DFT results

C16H4F6P2O2 in P-1
functional: r2SCAN+D3(BJ)
remark: doubtful: two programs disagree under rVV10
hole mass (harmonic mean over directions): 2.470 m_e